{"formula": "Pb₅S₃SeTe", "sg": "Imm2", "case": "neutral vacancy on the sulfur sublattice (VS) (site 3 of 3), vs. pure elements, 30 atoms/cell", "xc": "HSE06", "remark": "doubtful: it includes the strain energy of another functional's geometry", "formation energy E_f [eV]": 2.35}
{"formula": "Ba₂TaO₄", "sg": "I4/mmm", "case": "neutral vacancy on the barium sublattice (VBa), vs. pure elements, 35 atoms/cell", "xc": "HSE06", "remark": "doubtful: it includes the strain energy of another functional's geometry", "formation energy E_f [eV]": -0.27}
{"formula": "InGa₂AsSb₂", "sg": "Pm", "case": "neutral vacancy on the gallium sublattice (VGa) (site 1 of 4), vs. pure elements, 24 atoms/cell", "xc": "BEEF-vdW", "remark": "doubtful: it includes the strain energy of another functional's geometry", "formation energy E_f [eV]": 1.22}
{"formula": "TaNb2W3C3", "sg": "P3m1", "case": "neutral W vacancy (site 1 of 3), 36-atom cell, from the pure elements", "xc": "PET-OMAD-S (machine-learned potential)", "formation energy E_f [eV]": 3.51}